DFT results

| Crystal | Case | Method | Remark | Quadrupole coupling C_Q of ¹⁷O [MHz] |
|---|---|---|---|---|
| low-density amorphous structure of InGaZnO₄ at 5.24 grams per cubic centimetre | O atom (bonded to 4 In; 2.85 Å from the defect) at interstitial H (charge -1; as H on metal; nearest metals Ga at 1.6 Å, Zn at 1.7 Å, In at 3.3 Å, Ga at 3.4 Å and In at 3.4 Å) | HSE06 on r2SCAN geometries | such values missed their lab check; a learned potential made the glass; usually not the lowest form at this charge | 2.15 |